DFT results

LDA gives Sc4InGaON5 (P1) (close pair) (remark: doubtful: it includes the strain energy of another functional's geometry) a binding energy E_b of the defect pair (negative for attraction) of 0.441 eV.
HSE06 gives a neutral P vacancy (site 3 of 4) in In8P7As (Pmmm) (32-atom cell) a density of electronic states g(E) within roughly 0.4 eV on either side of the Fermi level of 0.262 states/eV per atom.
PBEsol+DMFT predicts that a neutral Se vacancy defect (Vac_Se) in Zr6CoSe2 (P31m) (27 atoms/cell) has a maximum long-time d-shell magnetic moment in the paramagnetic phase of 0.125 μ_B and a largest instantaneous d-shell magnetic moment of 1.455 μ_B.
PBEsol gives the (11-20) surface of Ti2TaMo3 (P3m1) (4.5 Å film) a density of electronic states g(E) within roughly 0.2 eV on either side of the Fermi level of 1.727 states/eV per atom.